Calculated properties

Within GGA-PBEsol, AuAgCu2 in I4/mmm is found to have a ρ × λ (directional average) of 8.179 10⁻¹⁶ Ω m², a bulk resistivity × MFP, basal plane of 8.264 10⁻¹⁶ Ω m², an out-of-plane (c-axis) ρλ product of 8.014 10⁻¹⁶ Ω m², a ν_VRH of 0.387, a polycrystalline P-wave velocity of 4.025 km s⁻¹ and a speed of sound (shear waves, polycrystal) of 1.730 km s⁻¹. Within r²SCAN, WPd2 in I4/mmm (remark: doubtful) is found to have a ρ × λ (directional average) of 30.19 10⁻¹⁶ Ω m² and a bulk resistivity × MFP, basal plane of 31.62 10⁻¹⁶ Ω m². RuPt2Au in P4/mmm was studied in GGA-PBEsol, where its ρ × λ (directional average) equals 6.731 10⁻¹⁶ Ω m², its bulk resistivity × MFP, basal plane equals 5.783 10⁻¹⁶ Ω m², its out-of-plane (c-axis) ρλ product equals 10.02 10⁻¹⁶ Ω m², its ν_VRH equals 0.347, its polycrystalline P-wave velocity equals 4.444 km s⁻¹ and its speed of sound (shear waves, polycrystal) equals 2.153 km s⁻¹. Hf2CAs in R3m was studied in GGA-PBEsol, where its ρ × λ (directional average) equals 10.87 10⁻¹⁶ Ω m², its bulk resistivity × MFP, basal plane equals 10.42 10⁻¹⁶ Ω m², its ν_VRH equals 0.315, its polycrystalline P-wave velocity equals 4.828 km s⁻¹, its speed of sound (shear waves, polycrystal) equals 2.507 km s⁻¹ and its θ_D from elastic constants equals 335.4 K. Within GGA-PBEsol, TaRhCu2 in I4/mmm is found to have a ρ × λ (directional average) of 10.20 10⁻¹⁶ Ω m², a bulk resistivity × MFP, basal plane of 7.594 10⁻¹⁶ Ω m², an out-of-plane (c-axis) ρλ product of 32.41 10⁻¹⁶ Ω m², a ν_VRH of 0.357, a polycrystalline P-wave velocity of 4.992 km s⁻¹ and a speed of sound (shear waves, polycrystal) of 2.353 km s⁻¹. Within r²SCAN, Ru3Cu2Ag in P3m1 is found to have a ρ × λ (directional average) of 7.346 10⁻¹⁶ Ω m², a bulk resistivity × MFP, basal plane of 5.789 10⁻¹⁶ Ω m² and an out-of-plane (c-axis) ρλ product of 15.89 10⁻¹⁶ Ω m². Within GGA-PBEsol, Cu3Rh2Pt in P3m1 (lattice parameters set to Ru3Rh2Pt values) is found to have a ρ × λ (directional average) of 7.232 10⁻¹⁶ Ω m², a bulk resistivity × MFP, basal plane of 6.283 10⁻¹⁶ Ω m² and an out-of-plane (c-axis) ρλ product of 10.37 10⁻¹⁶ Ω m². Within GGA-PBEsol, RhAg2Ga in P4/mmm is found to have a ρ × λ (directional average) of 17.64 10⁻¹⁶ Ω m², a bulk resistivity × MFP, basal plane of 14.03 10⁻¹⁶ Ω m², an out-of-plane (c-axis) ρλ product of 36.30 10⁻¹⁶ Ω m², a ν_VRH of 0.332, a polycrystalline P-wave velocity of 4.715 km s⁻¹ and a speed of sound (shear waves, polycrystal) of 2.364 km s⁻¹. Within GGA-PBEsol, ScPdGa in P-6m2 is found to have a ρ × λ (directional average) of 12.71 10⁻¹⁶ Ω m², a bulk resistivity × MFP, basal plane of 16.45 10⁻¹⁶ Ω m², an out-of-plane (c-axis) ρλ product of 8.739 10⁻¹⁶ Ω m², a ν_VRH of 0.333, a polycrystalline P-wave velocity of 4.845 km s⁻¹ and a speed of sound (shear waves, polycrystal) of 2.424 km s⁻¹. Lu2SiSe in R-3m was studied in GGA-PBEsol, where its ρ × λ (directional average) equals 34.51 10⁻¹⁶ Ω m², its bulk resistivity × MFP, basal plane equals 30.20 10⁻¹⁶ Ω m², its ν_VRH equals 0.246, its polycrystalline P-wave velocity equals 3.966 km s⁻¹, its speed of sound (shear waves, polycrystal) equals 2.301 km s⁻¹ and its θ_D from elastic constants equals 271.1 K. Within GGA-PBEsol, CaNbP2 in R-3m is found to have a ρ × λ (directional average) of 14.44 10⁻¹⁶ Ω m², a bulk resistivity × MFP, basal plane of 11.55 10⁻¹⁶ Ω m², an out-of-plane (c-axis) ρλ product of 28.81 10⁻¹⁶ Ω m², a ν_VRH of 0.248, a polycrystalline P-wave velocity of 6.549 km s⁻¹ and a speed of sound (shear waves, polycrystal) of 3.788 km s⁻¹. Within GGA-PBEsol, Rh2CuAl in P4/mmm is found to have a ρ × λ (directional average) of 7.855 10⁻¹⁶ Ω m², a bulk resistivity × MFP, basal plane of 8.292 10⁻¹⁶ Ω m², an out-of-plane (c-axis) ρλ product of 7.104 10⁻¹⁶ Ω m², a ν_VRH of 0.321, a polycrystalline P-wave velocity of 5.913 km s⁻¹ and a speed of sound (shear waves, polycrystal) of 3.038 km s⁻¹. Within vdW-DF2, ordered BaZn0.5Cd0.5 in P4/mmm (remark: doubtful) is found to have a ρ × λ (directional average) of 16.41 10⁻¹⁶ Ω m². Within GGA-PBEsol, VNi2Ga in P4/mmm is found to have a ρ × λ (directional average) of 6.798 10⁻¹⁶ Ω m², a bulk resistivity × MFP, basal plane of 6.439 10⁻¹⁶ Ω m², an out-of-plane (c-axis) ρλ product of 7.650 10⁻¹⁶ Ω m², a ν_VRH of 0.329, a polycrystalline P-wave velocity of 5.988 km s⁻¹ and a speed of sound (shear waves, polycrystal) of 3.022 km s⁻¹. Within r²SCAN, TiRh2Sn in I4/mmm is found to have a ρ × λ (directional average) of 31.75 10⁻¹⁶ Ω m², a bulk resistivity × MFP, basal plane of 51.63 10⁻¹⁶ Ω m², an out-of-plane (c-axis) ρλ product of 17.94 10⁻¹⁶ Ω m², a ν_VRH of 0.327, a polycrystalline P-wave velocity of 5.559 km s⁻¹ and a speed of sound (shear waves, polycrystal) of 2.819 km s⁻¹. W2RuPt in I4/mmm was studied in GGA-PBEsol, where its ρ × λ (directional average) equals 9.139 10⁻¹⁶ Ω m², its bulk resistivity × MFP, basal plane equals 8.414 10⁻¹⁶ Ω m², its out-of-plane (c-axis) ρλ product equals 11.04 10⁻¹⁶ Ω m², its ν_VRH equals 0.273, its polycrystalline P-wave velocity equals 5.531 km s⁻¹ and its speed of sound (shear waves, polycrystal) equals 3.090 km s⁻¹. Within GGA-PBEsol, HfPtAuCu in I-4m2 is found to have a ρ × λ (directional average) of 26.43 10⁻¹⁶ Ω m², a bulk resistivity × MFP, basal plane of 21.38 10⁻¹⁶ Ω m², an out-of-plane (c-axis) ρλ product of 50.12 10⁻¹⁶ Ω m², a ν_VRH of 0.389, a polycrystalline P-wave velocity of 3.906 km s⁻¹ and a speed of sound (shear waves, polycrystal) of 1.663 km s⁻¹. BaCuSn2 in R-3m was studied in GGA-PBEsol, where its ρ × λ (directional average) equals 22.69 10⁻¹⁶ Ω m², its bulk resistivity × MFP, basal plane equals 20.34 10⁻¹⁶ Ω m², its out-of-plane (c-axis) ρλ product equals 29.48 10⁻¹⁶ Ω m², its ν_VRH equals 0.272, its polycrystalline P-wave velocity equals 3.580 km s⁻¹ and its speed of sound (shear waves, polycrystal) equals 2.004 km s⁻¹. CaScS2 in R-3m was studied in GGA-PBEsol, where its ρ × λ (directional average) equals 15.28 10⁻¹⁶ Ω m², its bulk resistivity × MFP, basal plane equals 13.40 10⁻¹⁶ Ω m², its out-of-plane (c-axis) ρλ product equals 21.22 10⁻¹⁶ Ω m², its ν_VRH equals 0.225, its polycrystalline P-wave velocity equals 7.013 km s⁻¹ and its speed of sound (shear waves, polycrystal) equals 4.177 km s⁻¹. Within GGA-PBEsol, TiCu2Sn in I4/mmm is found to have a ρ × λ (directional average) of 10.56 10⁻¹⁶ Ω m², a bulk resistivity × MFP, basal plane of 10.95 10⁻¹⁶ Ω m², an out-of-plane (c-axis) ρλ product of 9.848 10⁻¹⁶ Ω m², a ν_VRH of 0.404, a polycrystalline P-wave velocity of 4.393 km s⁻¹ and a speed of sound (shear waves, polycrystal) of 1.762 km s⁻¹. Within GGA-PBEsol, Nb2CSb in R-3m is found to have a ρ × λ (directional average) of 9.417 10⁻¹⁶ Ω m², a bulk resistivity × MFP, basal plane of 9.386 10⁻¹⁶ Ω m², an out-of-plane (c-axis) ρλ product of 9.479 10⁻¹⁶ Ω m², a ν_VRH of 0.370, a polycrystalline P-wave velocity of 5.402 km s⁻¹ and a speed of sound (shear waves, polycrystal) of 2.453 km s⁻¹. Within GGA-PBEsol, MgLaPdAg in R3m is found to have a ρ × λ (directional average) of 14.89 10⁻¹⁶ Ω m², a bulk resistivity × MFP, basal plane of 11.85 10⁻¹⁶ Ω m², an out-of-plane (c-axis) ρλ product of 30.60 10⁻¹⁶ Ω m², a ν_VRH of 0.323, a polycrystalline P-wave velocity of 3.819 km s⁻¹ and a speed of sound (shear waves, polycrystal) of 1.953 km s⁻¹. Within GGA-PBEsol, ScTiAuGa in P4mm is found to have a ρ × λ (directional average) of 11.43 10⁻¹⁶ Ω m², a bulk resistivity × MFP, basal plane of 9.772 10⁻¹⁶ Ω m², an out-of-plane (c-axis) ρλ product of 17.31 10⁻¹⁶ Ω m², a ν_VRH of 0.309, a polycrystalline P-wave velocity of 4.590 km s⁻¹ and a speed of sound (shear waves, polycrystal) of 2.412 km s⁻¹. Within GGA-PBEsol, TaAgAl in I4mm is found to have a ρ × λ (directional average) of 14.65 10⁻¹⁶ Ω m², a bulk resistivity × MFP, basal plane of 14.80 10⁻¹⁶ Ω m², an out-of-plane (c-axis) ρλ product of 14.36 10⁻¹⁶ Ω m², a ν_VRH of 0.332, a polycrystalline P-wave velocity of 4.603 km s⁻¹ and a speed of sound (shear waves, polycrystal) of 2.308 km s⁻¹. TiRh2Pd in P4/mmm was studied in GGA-PBEsol, where its ρ × λ (directional average) equals 8.290 10⁻¹⁶ Ω m², its bulk resistivity × MFP, basal plane equals 7.914 10⁻¹⁶ Ω m², its out-of-plane (c-axis) ρλ product equals 9.159 10⁻¹⁶ Ω m², its ν_VRH equals 0.270, its polycrystalline P-wave velocity equals 6.246 km s⁻¹ and its speed of sound (shear waves, polycrystal) equals 3.504 km s⁻¹. Within GGA-PBEsol, Ru2AlP in P4/mmm is found to have a ρ × λ (directional average) of 15.49 10⁻¹⁶ Ω m², a bulk resistivity × MFP, basal plane of 13.17 10⁻¹⁶ Ω m², an out-of-plane (c-axis) ρλ product of 23.90 10⁻¹⁶ Ω m², a ν_VRH of 0.298, a polycrystalline P-wave velocity of 6.871 km s⁻¹ and a speed of sound (shear waves, polycrystal) of 3.685 km s⁻¹. BaZn3 in P4/mmm was studied in GGA-PBEsol, where its ρ × λ (directional average) equals 11.45 10⁻¹⁶ Ω m², its bulk resistivity × MFP, basal plane equals 9.289 10⁻¹⁶ Ω m², its out-of-plane (c-axis) ρλ product equals 21.41 10⁻¹⁶ Ω m², its ν_VRH equals 0.394, its polycrystalline P-wave velocity equals 2.699 km s⁻¹ and its speed of sound (shear waves, polycrystal) equals 1.131 km s⁻¹. Sc2SeP in R3m was studied in GGA-PBEsol, where its ρ × λ (directional average) equals 18.66 10⁻¹⁶ Ω m², its bulk resistivity × MFP, basal plane equals 13.57 10⁻¹⁶ Ω m², its out-of-plane (c-axis) ρλ product equals 74.49 10⁻¹⁶ Ω m², its ν_VRH equals 0.232, its polycrystalline P-wave velocity equals 6.390 km s⁻¹ and its speed of sound (shear waves, polycrystal) equals 3.774 km s⁻¹. Within GGA-PBEsol, MgY2Cd in P4mm is found to have a ρ × λ (directional average) of 12.42 10⁻¹⁶ Ω m², a bulk resistivity × MFP, basal plane of 10.45 10⁻¹⁶ Ω m², an out-of-plane (c-axis) ρλ product of 19.93 10⁻¹⁶ Ω m², a ν_VRH of 0.260, a polycrystalline P-wave velocity of 3.999 km s⁻¹ and a speed of sound (shear waves, polycrystal) of 2.277 km s⁻¹. Within GGA-PBEsol, TiVAl2 in I4/mmm is found to have a ρ × λ (directional average) of 10.56 10⁻¹⁶ Ω m², a bulk resistivity × MFP, basal plane of 11.01 10⁻¹⁶ Ω m², an out-of-plane (c-axis) ρλ product of 9.755 10⁻¹⁶ Ω m² and a ν_VRH of 0.291. Within GGA-PBEsol, Ti3Ge in I4/mmm is found to have a ρ × λ (directional average) of 12.25 10⁻¹⁶ Ω m², a bulk resistivity × MFP, basal plane of 11.23 10⁻¹⁶ Ω m², an out-of-plane (c-axis) ρλ product of 14.95 10⁻¹⁶ Ω m² and a ν_VRH of 0.285. BaSrAuGe in R3m was studied in GGA-PBEsol, where its ρ × λ (directional average) equals 29.21 10⁻¹⁶ Ω m², its bulk resistivity × MFP, basal plane equals 22.44 10⁻¹⁶ Ω m², its out-of-plane (c-axis) ρλ product equals 73.69 10⁻¹⁶ Ω m² and its ν_VRH equals 0.314.